{"formula": "AgTl3Te2", "sg": "No. 14", "xc": "AMSET without the carriers' screening of phonons (r2SCAN's bands fitted to HSE06's, with spin-orbit coupling)", "hole mobility at 600 K (AMSET) [cm²/Vs]": 8, "AMSET power factor S²σ at optimal hole doping at 600 K [μW/(cm K²)]": 7.0, "p-type Seebeck coefficient S (10¹⁹ cm⁻³, 600 K, AMSET) [uV/K]": 426, "dimensionless figure of merit at 600 K, optimized over hole concentration, for an assumed phonon thermal conductivity": 0.36, "hole drift mobility along the second-best axis at T = 600 K from AMSET [cm²/Vs]": 10, "polar optical phonon scattering rate of holes in the pure crystal at 600 K [per ps]": 187.6}
{"formula": "PtCoF6", "sg": "No. 148", "case": "temperature: 300, mass of: Pt, mass: 59.0", "xc": "Boltzmann equation in r2SCAN, with Pt's mass set to 59", "r²SCAN BTE mode-averaged phonon linewidth normalized by frequency at 300 K with mass substitution on one element [%]": 2.40, "relative coherence contribution to the lattice thermal conductivity at 300 K (BTE, r2SCAN, one element's mass changed) [%]": 4.00, "four-phonon contribution to the total scattering rate of heat-carrying phonons at 300 K with one element's mass modified (BTE, r2SCAN) [%]": 9.0, "Λ_50 at 300 K (phonon BTE, r2SCAN, mass of one element changed) [nm]": 28.8}
{"formula": "CoSn2", "sg": "I4/mcm", "xc": "r2SCAN", "magnetization M [μB/atom]": 0.0}
{"formula": "NiSbO4", "sg": "I41md", "xc": "r2SCAN", "bulk modulus [GPa]": 196}
{"formula": "PdHF6", "sg": "No. 15", "xc": "r2SCAN", "mass density [g/cc]": 3.85, "signed distance to the hull of all other phases (positive above) [meV per atom]": 11, "E_coh [eV per atom]": 2.72}
{"formula": "SnAg2Ba2", "sg": "No. 15", "case": "(010) surface", "xc": "r2SCAN+rVV10", "E_vac − E_F [eV]": 2.7}
{"formula": "Cr2BiAgO8", "sg": "No. 82", "xc": "HSE06+D3", "magnetization M [μB/atom]": 0.0}
{"formula": "monoclinic RbTaO3", "sg": "C2/m", "xc": "HSE06", "theoretical band-gap energy [eV]": 5.2}
{"formula": "PdSr2", "sg": "No. 62", "xc": "r2SCAN+rVV10", "bulk modulus [GPa]": 31}
{"formula": "ReAlGe", "sg": "P4/nmm", "xc": "r2SCAN+rVV10", "formation energy from the elements [eV per atom]": -0.2}
{"formula": "MgNi2O5", "sg": "No. 63", "case": "(041) surface", "xc": "r2SCAN", "surface formation energy [J/m2]": 0.6}
{"formula": "Cu2CdGeSeS3", "sg": "Cm", "xc": "r2SCAN", "r2SCAN-BTE phonon thermal conductivity at 300 K, maximised over all directions [W/(m·K)]": 4.62}
{"formula": "Zn2TeSe", "sg": "R3m", "xc": "r2SCAN+rVV10", "bulk modulus [GPa]": 59}
{"formula": "Zn2GeS4", "sg": "No. 121", "xc": "HSE06, on the structure from B3LYP, of the electrons alone, at long wavelengths", "index of refraction calculated with HSE06": 2.245, "optical birefringence from the HSE06 hybrid functional": 0.050}
{"formula": "MnCaNaO4", "sg": "No. 63", "case": "start: r²SCAN", "xc": "G0W0@r2SCAN", "G0W0 quasiparticle band gap (r2SCAN starting point) [eV]": 3.72, "smallest direct QP gap between same-spin bands from single-shot GW on r2SCAN [eV]": 3.85, "CBM spin splitting (G0W0, r²SCAN starting point) [eV]": 0.00, "valence band edge spin splitting (G0W0 on r2SCAN) [eV]": 0.00}
{"formula": "Sn2Ni2Pr", "sg": "No. 139", "xc": "r2SCAN", "cell volume per atom [Å³ per atom]": 20}
{"formula": "SnMgAg2Te4", "sg": "No. 121", "xc": "an optimally tuned hybrid (PBE-based)", "optimally tuned short-range exact-exchange fraction [%]": 32.7, "WF spread Ω for the orbital used to tune the hybrid [Å²]": 3.13}
{"formula": "ruthenium(IV) oxide (RuO2)", "sg": "No. 141", "xc": "r2SCAN", "absorption length at 30.4 nm (TDDFT) [nm]": 12.6, "absorption length at 58.4 nm (TDDFT) [nm]": 8.9, "R(30.4 nm) from TDDFT [%]": 1.51, "R(58.4 nm) from TDDFT [%]": 6.4}
{"formula": "Ti2ErNaO6", "sg": "No. 31", "xc": "r2SCAN+rVV10", "modulus of rigidity (G) [GPa]": 94, "E [GPa]": 241}
{"formula": "Cu2NaPSe4", "sg": "No. 121", "case": "(001) surface", "xc": "r2SCAN", "surface formation energy [J/m2]": 0.3}
{"formula": "Bi2OS2", "sg": "No. 129", "xc": "r2SCAN", "high-frequency dielectric constant ε_∞ (r2SCAN)": 13.69}
{"formula": "CuGd3O6", "sg": "No. 2", "xc": "PBEsol", "cell volume per atom [Å³ per atom]": 13}
{"formula": "MnPd3Ge2", "sg": "Pmc21", "xc": "r2SCAN", "magnetization M [μB/atom]": 0.7}
{"formula": "AlIrMg2", "sg": "No. 216", "xc": "r2SCAN", "magnetization M [μB/atom]": 0.0}
{"formula": "InMoO4", "sg": "Cmmm", "case": "gap: own", "xc": "Meep, on r2SCAN with the gap of ABINIT's r2SCAN", "mask-induced best-focus difference between two pitches [nm]": 8.8, "photomask dense-line image contrast [%]": 100}
{"formula": "B2 ZnMn", "sg": "No. 221", "xc": "r2SCAN", "mass density [g/cc]": 7.07, "signed distance to the hull of all other phases (positive above) [meV per atom]": -10, "E_coh [eV per atom]": 2.46, "total DOS at the Fermi energy [per eV per atom]": 0.37}
{"formula": "inverse trirutile Mn2TeO6", "sg": "No. 136", "xc": "r2SCAN with the gap of HSE06, with independent particles", "imaginary part of the film's refractive index at 365 nm": 2.00, "thin-film refractive index (n) at λ = 365 nm": 1.87}
{"formula": "HgAsO3", "sg": "P-31m", "xc": "derived from our DFT code (HSE06), and from the Bethe-Salpeter equation (on r2SCAN's bands, from G0W0's gap), with any spin-orbit correction", "spin-orbit-corrected transition energy of the lowest dipole-allowed exciton [eV]": 3.42}
{"formula": "Be2GeSiP4", "sg": "No. 82", "case": "(211) surface", "xc": "r2SCAN", "surface formation energy [J/m2]": 1.3}
{"formula": "PtTeICl", "sg": "P21/m", "xc": "Boltzmann equation in r2SCAN+rVV10", "wave-like tunneling fraction of the lattice thermal conductivity at 300 K from the Boltzmann transport equation with r2SCAN [%]": 9.00, "κ_L anisotropy (max/min) at 300 K from the r²SCAN phonon BTE": 3.99, "lattice thermal conductivity along the least conductive direction at 300 K (dispersion-corrected r2SCAN) [W/(m·K)]": 0.93, "r2SCAN+vdW average phonon linewidth-to-frequency ratio at 300 K [%]": 3.1, "direction-averaged lattice contribution to the thermal conductivity at 300 K from Boltzmann transport theory at the r2SCAN level [W/(m·K)]": 2.35}
{"formula": "Ca7SiN6", "sg": "No. 60", "xc": "r2SCAN", "magnetization M [μB/atom]": 0.0}
{"formula": "pyrophanite (MnTiO3)", "sg": "R-3", "case": "(10-14) surface", "xc": "r2SCAN", "surface formation energy [J/m2]": 0.9}